First-principles data

Calculations on a single Cu impurity atom in a bond-switched amorphous SiO₂ network at ordinary density (charge state q = +2, electron chemical potential at midgap, average over the cells' most stable sites) with PBEsol on r2SCAN geometries (remark: not checked against measurements; the glass is a bond-switching model) yield a solution energy relative to bulk Cu of 5.03 eV and a dissolution energy with respect to a free Cu atom of 0.96 eV. Calculations on Cl trapped at a vacancy of Al in OsAl (Pm-3m) (Cl next to 4 Al and 3 Os, one Os atom moved from its own site to a site of Al, including the vacancy's formation, Cl taken from Cl2 gas, removed Al referred to the pure element) with PBEsol on rescaled r2SCAN geometries (remark: not checked against measurements) yield a solution energy E_sol excluding zero-point energy of 4.23 eV and a zero-point-corrected dissolution energy (zero-point term from r²SCAN) of 4.24 eV. With RPBE on rescaled r2SCAN geometries, we obtain for the point defect Brᵢ in orthorhombic titanium disilicide (Fddd) (lowest-energy site, Br kicks out Si and occupies its site, Br coordinated by 5 Ti and 10 Si, host Si displaced off-lattice, Br referenced to gas-phase Br₂) (remark: not checked against measurements) a solution energy E_sol excluding zero-point energy of 4.32 eV and a zero-point-corrected dissolution energy (zero-point term from r²SCAN) of 4.34 eV. With r2SCAN+rVV10 on r2SCAN geometries, we obtain for an extra Al atom in amorphous silicon oxycarbide with 9% C and no H (charge +3, Fermi level at mid-gap, mean over cells' lowest sites) (remark: not checked against measurements; the glass is a bond-switching model) a solution energy relative to bulk Al of 3.00 eV and a dissolution energy with respect to a free Al atom of -0.74 eV. With RPBE on r2SCAN geometries, we obtain for the point defect Cu(Ti) in hexagonal pentatitanium trisilicide (P6₃/mcm) (lowest-energy inequivalent site, rich limits bounded by the elemental phases or spontaneous vacancy formation, competing compounds not considered) (remark: not checked against measurements) an E_sol(Cu), Ti-rich, μ_Cu = E_bulk(Cu) of 1.61 eV and an E_sol(Cu), Si-rich, μ_Cu = E_bulk(Cu) of 0.41 eV. With r²SCAN, we obtain for the S–vacancy complex in cubic rhodium metal (Fm-3m) (S adjacent to 8 Rh, relative to the vacancy-free host and S₂ gas) (remark: not checked against measurements) a solution energy E_sol excluding zero-point energy of 0.37 eV and a dissolution energy including zero-point vibrational energy of 0.38 eV. With r2SCAN on r2SCAN+rVV10 geometries, we obtain for one H2 molecule in amorphous SiO2 of ordinary density, built by bond switching (at one cell's lowest site, centred 3.09 Å from the nearest atom of the undisturbed glass, closest contact H to O 2.74 Å) (remark: not checked against measurements; the glass is a bond-switching model) a dissolution energy (referenced to the free gas, negative if favorable) of -0.06 eV. With PBEsol on r2SCAN geometries, we obtain for the point defect Co(N) in trigonal diniobium nitride (P-31m) (most favorable crystallographically distinct site) (remark: not checked against measurements) a Co impurity formation energy, referenced to bulk Co and N₂ of 5.71 eV. Calculations on S bound to the Al vacancy in cubic cobalt aluminide (Pm-3m) (S neighboring 8 Co and 6 Al, vacancy creation included, reference states: S₂(g) for added S, elemental aluminum for removed Al) with r²SCAN (remark: not checked against measurements; run without spin, though r2SCAN would give the crystal moments) yield a solution energy E_sol excluding zero-point energy of 2.75 eV and a dissolution energy including zero-point vibrational energy of 2.76 eV. Calculations on S bound to the Sc vacancy in cubic scandium trialuminide (Pm-3m) (S coordination: 4 Al + 1 Sc, vacancy E_f included, S ref.: H₂S with H₂ evolved, Sc ref.: pure element) with RPBE on rescaled r2SCAN geometries (remark: not checked against measurements) yield a solution energy E_sol excluding zero-point energy of 2.86 eV and a zero-point-corrected dissolution energy (zero-point term from r²SCAN) of 2.77 eV. Calculations on an interstitial metal atom, Ni, in a-SiN:H with hydrogen concentration of 20 at.% (charge state q = +2, electron chemical potential at midgap, average over the cells' most stable sites) with r2SCAN+rVV10 on r2SCAN geometries (remark: not checked against measurements; the glass is a bond-switching model; the guest binds to a flaw of the glass in some cells) yield a solution energy relative to bulk Ni of 2.95 eV and a dissolution energy with respect to a free Ni atom of -1.90 eV. With PBEsol on r2SCAN geometries, we obtain for the point defect Li(Hf) in cubic hafnium nitride (Fm-3m) (chemical-potential range limited by precipitation of the pure elements or by vacancies forming spontaneously, without other compounds as competing phases) (remark: not checked against measurements) an E_sol(Li), Hf-rich, μ_Li = E_bulk(Li) of 0.36 eV and an E_sol(Li), N-rich, μ_Li = E_bulk(Li) of -1.54 eV. Calculations on the point defect Bᵢ in tetragonal tungsten disilicide (I4/mmm) (energetically preferred site, surrounded by 4 Si and 4 W, B chemical potential from rhombohedral α-B) with RPBE on rescaled r2SCAN geometries (remark: not checked against measurements) yield a solution energy E_sol excluding zero-point energy of 2.72 eV. With DD-PBE0 on r2SCAN geometries, we obtain for a single interstitial Ru atom in a-Al₃O₃N (charge state q = +2, electron chemical potential at midgap, average over the cells' most stable sites) (remark: not checked against measurements; a learned potential made the glass) a dissolution energy with respect to a free Ru atom of -2.31 eV. With r²SCAN, we obtain for an extra Mo atom in amorphous Si2N2O (charge +1, Fermi level at mid-gap, mean over cells' lowest sites) (remark: not checked against measurements; a learned potential made the glass; the guest binds to a flaw of the glass in some cells; the glass settled further in some cells) a solution energy relative to bulk Mo of 3.05 eV and a dissolution energy with respect to a free Mo atom of -2.56 eV. With PBEsol on r2SCAN geometries, we obtain for Al on Ti's site in Ti2N (P42/mnm) (remark: not checked against measurements) a dissolution energy of Al with elemental bulk Al and Ti as reference states of 1.89 eV. Calculations on one Kr atom in organosilicate glass (SiCOH) with 25% of its bridges as Si-CH₂-Si (Si₃₂C₁₆O₄₈H₃₂ model) (most stable site in a single supercell, center 2.76 Å from the nearest unperturbed host atom, shortest guest–host distance d(Kr–H) = 2.89 Å) with r2SCAN on r2SCAN+rVV10 geometries (remark: not checked against measurements; the glass is a bond-switching model) yield a dissolution energy (referenced to the free gas, negative if favorable) of -0.07 eV. With r2SCAN+rVV10, we obtain for one Xe atom in Si₄O₅N₂ with an amorphous structure (most stable site in a single supercell, center 3.16 Å from the nearest unperturbed host atom, shortest guest–host distance d(Xe–O) = 3.22 Å) (remark: not checked against measurements; a learned potential made the glass) a dissolution energy (referenced to the free gas, negative if favorable) of -0.20 eV and a zero-point energy correction to the solution energy of 0.01 eV. Calculations on one Xe atom in amorphous silicon oxycarbide with 9% C and no H (modelled as Si42C10O64) (at one cell's lowest site, centred 3.56 Å from the nearest atom of the undisturbed glass, closest contact Xe to O 3.57 Å) with rev-vdW-DF2 on r2SCAN+rVV10 geometries (remark: not checked against measurements; the glass is a bond-switching model) yield a dissolution energy (referenced to the free gas, negative if favorable) of -0.38 eV. With rev-vdW-DF2 on r2SCAN+rVV10 geometries, we obtain for one NO molecule in organosilicate glass (SiCOH) with one methyl group to three Si (modelled as Si30C10O55H30) (at one cell's lowest site, centred 2.2 Å from the nearest atom of the undisturbed glass, closest contact O to H 2.57 Å) (remark: not checked against measurements; the glass is a bond-switching model; the search can miss sites where the gas takes an electron or reacts; a lower site may be missing) a dissolution energy (referenced to the free gas, negative if favorable) of -0.23 eV. Calculations on Ti on Ni's site in NiAl (Pm-3m) with optB86b-vdW on r2SCAN geometries (remark: not checked against measurements) yield a dissolution energy of Ti with elemental bulk Ti and Ni as reference states of 1.88 eV. With r²SCAN, we obtain for an extra Rh atom in amorphous W64B20N16 (relaxed from the largest voids, mean over sites) (remark: not checked against measurements; a learned potential made the glass) a solution energy relative to bulk Rh of 0.18 eV. Calculations on the point defect Mo(Re) in hexagonal rhenium (P6₃/mmc) with PBEsol on r2SCAN geometries (remark: not checked against measurements) yield a solution energy of Mo relative to bulk Mo of 0.49 eV. With PBE0-D3(BJ) on r2SCAN+rVV10 geometries, we obtain for one N2 molecule in amorphous SiBCN containing 8 atomic percent hydrogen (modeled as Si₂₈B₂₄N₅₄C₈H₁₀) (most stable site in a single supercell, center 3.09 Å from the nearest unperturbed host atom, shortest guest–host distance d(N–H) = 2.66 Å) (remark: not checked against measurements; the glass is a bond-switching model; bonds of the glass change; for the intact gas, which may also react with the glass; counted from a lower form of the glass) a dissolution energy (referenced to the free gas, negative if favorable) of -0.31 eV. With RPBE on r2SCAN geometries, we obtain for the point defect Wᵢ in trigonal ditantalum nitride (P-31m) (remark: not checked against measurements; a lower, disordered structure isn't counted; it pushes an atom of N off its site) a solution energy of W relative to bulk W of 8.75 eV. Calculations on the point defect Fᵢ in hexagonal tantalum nitride (P-62m) (most favorable position, F surrounded by 4 Ta and 6 N atoms, with respect to F in gaseous F₂) with r2SCAN+rVV10 on rescaled r2SCAN geometries (remark: not checked against measurements) yield a solution energy E_sol excluding zero-point energy of -1.26 eV and a zero-point-corrected dissolution energy (zero-point term from r²SCAN) of -1.20 eV. With RPBE on r2SCAN geometries, we obtain for the point defect Cu(N) in tetragonal Nb₄N₃ (I4/mmm) (lowest-energy inequivalent site, rich limits bounded by the elemental phases or spontaneous vacancy formation, competing compounds not considered) (remark: not checked against measurements) an E_sol(Cu), Nb-rich, μ_Cu = E_bulk(Cu) of 3.24 eV and an E_sol(Cu), N-rich, μ_Cu = E_bulk(Cu) of 5.07 eV. With r2SCAN+rVV10 on r2SCAN geometries, we obtain for an extra Na atom in organosilicate glass (SiCOH) with one methyl group to three Si (charge state q = +1, electron chemical potential at midgap, average over the cells' most stable sites) (remark: not checked against measurements; the glass is a bond-switching model) a solution energy relative to bulk Na of -1.57 eV and a dissolution energy with respect to a free Na atom of -2.70 eV. Calculations on the point defect W(Ti) in cubic titanium carbide (Fm-3m) (chemical-potential range limited by precipitation of the pure elements or by vacancies forming spontaneously, without other compounds as competing phases) with r²SCAN (remark: not checked against measurements) yield an E_sol(W), Ti-rich, μ_W = E_bulk(W) of -0.28 eV and an E_sol(W), C-rich, μ_W = E_bulk(W) of -1.08 eV. With optB86b-vdW on r2SCAN geometries, we obtain for the point defect Agᵢ in cubic titanium nitride (Fm-3m) (remark: not checked against measurements) a solution energy of Ag relative to bulk Ag of 12.42 eV. With PBEsol on r2SCAN geometries, we obtain for an extra Ir atom in amorphous Ta75Si25 (relaxed from the largest voids, mean over sites) (remark: not checked against measurements; a learned potential made the glass) a solution energy relative to bulk Ir of -0.11 eV. With RPBE on r2SCAN geometries, we obtain for Co on Nb's site in NbC (Fm-3m) (remark: not checked against measurements; the ideal crystal is unstable in this method) a dissolution energy of Co with elemental bulk Co and Nb as reference states of 3.58 eV.